Calculated properties

With DFT (r2SCAN), we obtain for a vacancy on the Si sublattice in zinc-blende Si0.5Ge0.5 (an ordered alloy, net spin 3 μB at charge -1 and 2 μB at charge -2) (remark: the spin is unsure; such energies were too low in their lab check) a vertical emission energy for recombination of a conduction band electron with the defect in charge state -1 of 0.07 eV, a vertical optical ionization energy, electron to the conduction band, initial charge state -2 of 0.29 eV, a vertical optical emission energy, defect to valence band, charge -2 before capture of 0.49 eV and a vertical optical transition energy for hole ionization at q = -1 of 0.70 eV.
With DFT (r2SCAN), we obtain for an interstitial metal atom, Sn, in a-SiN:H with hydrogen concentration of 20 at.% (charge +1, Fermi level at mid-gap, mean over cells' lowest sites) (remark: not checked against measurements; the glass is a bond-switching model; the guest binds to a flaw of the glass in some cells) a dissolution energy relative to bulk Sn of 2.40 eV and a solution energy relative to a free Sn atom of -0.73 eV.
With DFT (r2SCAN), we obtain for a Si dopant on a Zr site in monoclinic ZrO2 (net spin 1 μB at charge +1 and 0 μB at charge 0, in a metastable form at charge 0) (remark: it has rearranged away from the named sites; such barriers missed their lab check, and real ones can be far lower) a classical electron capture barrier at charge +1 from the configuration coordinate diagram of 0.90 eV.
With optB88-vdW//rev-vdW-DF2, we obtain for the reaction CHCHCHCCH* → CHCHCHC* + CH* on Co/Si-terminated CoSi(100) (remark: not checked against measurements) a reaction energy E_rxn, non-interacting separate adsorbates of -0.19 eV.
With r2SCAN with semicore states, we obtain for an O atom (bonded to 1 In, 1 Ga and 1 Zn at 1.86 to 2.13 Å) in glassy InGaZnO4 (defect-free, quenched sample 8) (remark: such values missed their lab check; a learned potential made the glass) a ¹⁷O NMR quadrupolar coupling parameter C_Q of -4.23 MHz.
With DFT (LDA), we obtain for polar Pca2₁ ZrO2 with cation-site fractions of 12.5% Y and 12.5% Ta (stress-free, one quasi-random Zr24Y4Ta4O64 cell, uniform polarization reversal through the tetragonal structure) (remark: the same calculation in r2SCAN+rVV10 missed its lab check; real films switch at far lower fields) an intrinsic coercive field from max. dE/dP along the path, forward switching of 8.7 MV/cm and an intrinsic coercive field from the maximum slope of the switching path, backward of 9.3 MV/cm.
Calculations on an Ir dopant on a Si site in low quartz (SiO2) (net spin 2 μB at charge -1 and 1 μB at charge -2) with hybrid DFT (HSE06) (remark: such energies were too low in their lab check) yield a vertical emission energy for recombination of a conduction band electron with the defect in charge state -1 of 0.17 eV, a vertical optical ionization energy, electron to the conduction band, initial charge state -2 of 2.47 eV, a vertical optical emission energy, defect to valence band, charge -2 before capture of 5.35 eV and a vertical optical transition energy for hole ionization at q = -1 of 7.65 eV.
With rev-vdW-DF2, we obtain for substitutional P at a site 4.3 Å below the Rh(111) surface (remark: this method missed its lab check on pure metals) a substitutional incorporation energy (P source: gaseous PH3 minus 3/2 H2, Rh sink: crystalline Rh) of -0.36 eV.